Computed values

ScVSi (space group P4/nmm)
functional: r²SCAN
remark: the magnetic order is undecided
largest atomic magnetic moment: 0.22 Bohr magnetons
saturation magnetic polarisation Js: 0.14 T
absolute DOS spin polarization at EF: 27 %
ferromagnetic stabilization energy relative to the lowest competing magnetic order: 3 meV per magnetic atom

CaAg2Ga (space group Pnma)
functional: G0W0@r²SCAN
inelastic lifetime τ of 2 eV electrons in the G0W0 approximation: 7.1 fs
inelastic mean free path (IMFP) of 2 eV electrons from G₀W₀: 2.5 nm
inelastic mean free path (IMFP) of 5 eV electrons from G₀W₀: 0.5 nm
G0W0 hole lifetime at 2 eV: 5.1 fs
hot-hole inelastic mean free path λh at 2 eV from one-shot GW: 3.1 nm